Calculated properties

- Li2MnCl4 in I-42m: MACE-MPA-0 (machine-learned potential) (remark: without LO-TO splitting) highest phonon wavenumber at q = 0 (without LO–TO splitting) 310 cm⁻¹
- Rh2CuAl4 in I4/mmm: PET-OMat-S (machine-learned potential) (remark: without LO-TO splitting) highest phonon wavenumber at q = 0 (without LO–TO splitting) 362 cm⁻¹